Simulation summary

When the initial uptake of hydridodimethylaluminium with no inhibitor on bare ruthenium(0001) versus amorphous SiO$_{2}$, OH coverage 4.1 nm⁻² (precursor pressure of 10 Pa) is calculated with transition-state theory on optB88-vdW//r²SCAN+rVV10 (no better than guessing on published processes) (remark: r2SCAN+rVV10 missed its lab check on sticking probabilities; first steps on ideal surfaces, not a film's selectivity; one patch of a glass that a learned potential made; the slab has a lower form; this approach missed its lab check on selectivity; uptake on Ru(0001) may be too high), the log10 of the uptake selectivity for Ru(0001) over SiO$_{2}$ (ratio of rates) at 150 °C is 0.0, the log10 of the uptake selectivity for Ru(0001) over SiO$_{2}$ (ratio of rates) at 250 °C is 0.0 and the log10 of the uptake selectivity for Ru(0001) over SiO$_{2}$ (ratio of rates) at 350 °C is 0.0.